Calculated properties

Task: estimate the r²SCAN+rVV10 result for KTl6MoP8O16F16 [C2/m, monoclinic].
Answer: heat of formation -2.3 eV per atom